First-principles data

Q: What does ωB97M(2) with measured sublimation enthalpies and rev-vdW-DF2's formation energy of the solid give for the reaction 3 [Al(N(CH3)2)3]2(g) + Ru(CO)5(g) → RuAl6(s) + 9 HN(CH3)2(g) + 9 CH3NCH2(g) + 5 CO(g) (remark: the same calculation in ωB97M-V missed its lab check)?
A: The ΔH(298 K) of reaction is 21.89 eV.

Q: What does ωB97M-V with measured sublimation enthalpies give for Mo(s) formation from MoO$_{2}$Br$_{2}$(g) and 3 H$_{2}$(g) with 2 HBr(g) and 2 H$_{2}$O(g) as by-products (remark: this method missed its lab check)?
A: The ΔH(298 K) of reaction is -1.14 eV.

Q: What does ωB97M(2) with measured sublimation enthalpies give for the reaction Ni(dmap)2(g) → Ni(s) + 2 CH3N(CH3)CH2C(CH3)O(g) + H2(g) (dmap: 1-dimethylamino-2-propoxide) (remark: the same calculation in ωB97M-V missed its lab check)?
A: The ΔH(298 K) of reaction is 1.64 eV.

Task: estimate the CCSD(T) with measured sublimation enthalpies result for the reaction Ru(C6H6)(tmm)(g) + 4 CH3CH(CH3)OH(g) → Ru(s) + 4 CH3C(CH3)O(g) + 5 C2H4(g) (tmm: trimethylenemethane).
Answer: ΔH(298 K) of reaction 2.19 eV

Q: What does ωB97M-V with measured sublimation enthalpies and rev-vdW-DF2's formation energy of the solid give for the reaction Ti(N(CH3)2)3Cp(g) + 8 Al(CH3)2Cl(g) + 9/2 H2(g) → Al3Ti(s) + AlCp(g) + 4 Al(CH3)Cl2(g) + 3 CH3NCH2(g) + 12 CH4(g) (remark: this method missed its lab check)?
A: The ΔH(298 K) of reaction is -2.09 eV.

Task: estimate the ωB97M(2) with measured sublimation enthalpies result for the reaction Ir(acac)3(g) + 69/2 H2O2(g) → Ir(s) + 15 CO2(g) + 45 H2O(g) (acac: acetylacetonate) (remark: the same calculation in ωB97M-V missed its lab check).
Answer: ΔH(298 K) of reaction -113.94 eV

Task: estimate the ωB97M-V with measured sublimation enthalpies and rev-vdW-DF2's formation energy of the solid result for the reaction Ni(iPr-amd)2(g) + 2 SiH2I2(g) → NiSi2(s) + 2 CH3CH(CH3)NCCH2(g) + 2 CH3CN(g) + C2H2(g) + 4 H2(g) + 4 HI(g) (iPr-amd: N,N'-diisopropylacetamidinate) (remark: this method missed its lab check).
Answer: ΔH(298 K) of reaction 8.72 eV

Q: What does CCSD(T) with measured sublimation enthalpies and rev-vdW-DF2's formation energy of the solid give for the formation of solid TiSi$_{2}$ from Ti(CH$_{3}$)Cl$_{3}$(g) and 6 SiHCl$_{3}$(g) with release of SiCl$_{3}$CH$_{3}$(g), 3 SiCl$_{4}$(g) and 6 HCl(g)?
A: The ΔH(298 K) of reaction is 2.85 eV.

Task: estimate the ωB97M-V with measured sublimation enthalpies and rev-vdW-DF2's formation energy of the solid result for the reaction 3 [AlCl3]2(g) + 1/2 [ScBr3]2(g) + 6 H2(g) → Al3Sc(s) + 3 AlBrCl2(g) + 12 HCl(g) (remark: this method missed its lab check).
Answer: ΔH(298 K) of reaction 16.69 eV

Q: What does ωB97M-V with measured sublimation enthalpies and rev-vdW-DF2's formation energy of the solid give for the reaction 2 Al(C2H5)3(g) + 1/2 [RhCl3]2(g) → RhAl(s) + AlCl3(g) + 3 C2H4(g) + 3 C2H6(g) (remark: this method missed its lab check)?
A: The ΔH(298 K) of reaction is -7.26 eV.

Q: What does ωB97M-V with measured sublimation enthalpies and rev-vdW-DF2's formation energy of the solid give for the reaction 3 Ir(acac)(CO)2(g) + 5 SiH4(g) → Ir3Si5(s) + 3 CH3C(O)CHCCH2(g) + 3/2 CO2(g) + 9/2 CO(g) + 10 H2(g) + 3/2 H2O(g) (acac: acetylacetonate) (remark: this method missed its lab check)?
A: The ΔH(298 K) of reaction is 0.40 eV.

Q: What does ωB97M(2) with measured sublimation enthalpies and rev-vdW-DF2's formation energy of the solid give for the net deposition reaction MoF$_{6}$ (g) + 7⁄6 Si$_{3}$H$_{8}$ (g) -> MoSi$_{2}$ (s) + 3⁄2 SiF$_{4}$ (g) + 14⁄3 H$_{2}$ (g) (remark: the same calculation in ωB97M-V missed its lab check)?
A: The ΔH(298 K) of reaction is -10.40 eV.

Q: What does CCSD(T) with measured sublimation enthalpies give for the reaction Rh(C2H4)2Cp(g) + 49/4 O2(g) → Rh(s) + 9 CO2(g) + 13/2 H2O(g)?
A: The ΔH(298 K) of reaction is -55.68 eV.

Q: What does CCSD(T) with measured sublimation enthalpies give for the reaction 4 Al(C2H5)3(g) + TiCl4(g) → Ti(s) + 4 Al(C2H5)2Cl(g) + 4 C2H4(g) + 2 H2(g)?
A: The ΔH(298 K) of reaction is 2.34 eV.

Task: estimate the CCSD(T) with measured sublimation enthalpies and rev-vdW-DF2's formation energy of the solid result for the reaction 2 NiCp2(g) + SiH4(g) → Ni2Si(s) + 4 CpH(g).
Answer: ΔH(298 K) of reaction -2.16 eV

Task: estimate the ωB97M(2) with measured sublimation enthalpies and rev-vdW-DF2's formation energy of the solid result for the reaction [RuF5]2(g) + 14 SiH2Cl2(g) → Ru2Si3(s) + 5 SiCl2F2(g) + 6 SiHCl3(g) + 11 H2(g) (remark: the same calculation in ωB97M-V missed its lab check).
Answer: ΔH(298 K) of reaction -26.07 eV